DFT results

[GGA-PBE] ZnTiO3 (No. 33) (remark: doubtful): shortest bond length from Zn to its first coordination sphere = 1.995 Å, first-shell Zn bond distance (max.) = 2.139 Å
[GGA-PBE] Co4GeSi3 (Pmc21): D(E) averaged from about 0.4 eV below to about 0.4 eV above E_F = 0.579 states/eV per atom
[GGA-PBEsol] ordered Sn0.0625Ge0.0625Si0.875 (No. 111), -4.5% strain applied along the [100] axis: energy difference ΔE with respect to the unstrained lattice = 13.84 meV/atom, uniaxial tensile stress (negative in compression) = -4.375 GPa
[GGA-PBEsol] ErCoAuB2 (No. 119): net magnetic moment μ = 0.53 μB/atom
[PET-MAD-S 1.6 (machine-learned potential)] ordered Al0.75Ga0.25N (No. 6): min. optical phonon freq. at Γ (imag. as negative) = 180.1 cm-1
[GGA-PBE] Cs2SnZnBr6 (No. 87) (remark: doubtful): harmonic average of the effective mass of holes over crystal directions = 0.592 mₑ
[GGA-PBEsol] CdZnGa4O8 (F-43m), +2.4% uniaxial strain along [110], other dimensions held (remark: doubtful): harmonic average of the effective mass of holes over crystal directions = 1.927 mₑ
[r²SCAN] antiperovskite ErRh3C: largest on-site spin moment = 2.949 μB
[rSCAN] In3Al2P2As3 (No. 160) (remark: doubtful: it includes the strain energy of another functional's geometry): E_form = -0.47 eV/atom
[GFN1-xTB (tight binding)] Ga5AlN6 (No. 156), -2.4% isotropic strain within the (10-10) plane: energy difference ΔE with respect to the unstrained lattice = 9.486 meV/atom, avg. in-plane stress (+ = tension) = -5.048 GPa
[GGA-PBE] ordered Ge0.5Si0.5O2 (No. 4), -1.2% isotropic strain within the (100) plane: energy difference ΔE with respect to the unstrained lattice = 0.961 meV/atom, avg. in-plane stress (+ = tension) = -0.617 GPa
[MACE-MPA-0+D3(BJ) (machine-learned potential)] SbAsP2 (No. 1): min. optical phonon freq. at Γ (imag. as negative) = 78.34 cm-1